First-principles data

hydroxylated α-cristobalite SiO₂(101) with 4.9 single silanols per nm², reaction O-H* + Mn(EtCp)2 → O-Mn(EtCp)* + EtCpH (first ligand exchange), 1.63 nm² cell by ωB97M-V//r2SCAN+rVV10 (remark: r2SCAN+rVV10 missed its lab check on barriers; a higher saddle may lie on the way; a spin crossing wasn't calculated; the path ends above the lowest product, and the step's own rise may be far lower) -> overall energy barrier including desorption (largest rise from any state to a later one) 1.21 eV